Calculated properties

r2SCAN, for the best-conducting or the mean polarisation predicts that hexagonal MoNiP in P-62m, No. 189 (remark: above a zero of ε1 at 0.32 eV that is too damped to count) has a lowest plasmon energy for the most conductive or the average polarisation of 23.78 eV.
PBEsol, for the best-conducting or the mean polarisation predicts that Ta2CrB6 in P6/mmm (wavelength: 633, thickness: 10) (remark: above a zero of ε1 at 3.60 eV that is too damped to count) has a lowest plasmon energy for the most conductive or the average polarisation of 23.87 eV.
r2SCAN+rVV10, for the best-conducting or the mean polarisation predicts that tetragonal KCu2S2 in I4/mmm, No. 139 has a lowest plasmon energy for the most conductive or the average polarisation of 1.44 eV.
r2SCAN+rVV10, for the best-conducting or the mean polarisation predicts that NiAs-type platinum monobismuthide has a lowest plasmon energy for the most conductive or the average polarisation of 13.36 eV.
r2SCAN, for the best-conducting or the mean polarisation predicts that hexagonal PbTaSe2 in P-6m2, No. 187 has a lowest plasmon energy for the most conductive or the average polarisation of 18.27 eV.
r2SCAN+rVV10, for the best-conducting or the mean polarisation gives tetragonal MgPt2ZnSn2 in I-42d, No. 122 a lowest plasmon energy for the most conductive or the average polarisation of 15.07 eV.
PBEsol, for the best-conducting or the mean polarisation gives cubic LiSn in Pm-3m, No. 221 (wavelength: 800, thickness: 10) a lowest plasmon energy for the most conductive or the average polarisation of 13.28 eV.
r2SCAN+rVV10, for the best-conducting or the mean polarisation gives tetragonal HfTaPb5Te in P4/nmm, No. 129 (wavelength: 633, thickness: 10) a lowest plasmon energy for the most conductive or the average polarisation of 14.65 eV.
r2SCAN+rVV10, for the best-conducting or the mean polarisation gives rhombohedral Zr2Al4C5 in R-3m, No. 166 a lowest plasmon energy for the most conductive or the average polarisation of 19.94 eV.
r2SCAN, for the best-conducting or the mean polarisation predicts that monoclinic AgBr8 in C2/m, No. 12 has a lowest plasmon energy for the most conductive or the average polarisation of 1.27 eV.
r2SCAN, for the best-conducting or the mean polarisation gives hexagonal SrNiP in P6_3/mmc, No. 194 (wavelength: 633, thickness: 10) a lowest plasmon energy for the most conductive or the average polarisation of 14.36 eV.
r2SCAN, for the best-conducting or the mean polarisation gives tetragonal NaNi2As2 in I4/mmm, No. 139 (remark: above a zero of ε1 at 2.93 eV that is too damped to count) a lowest plasmon energy for the most conductive or the average polarisation of 18.35 eV.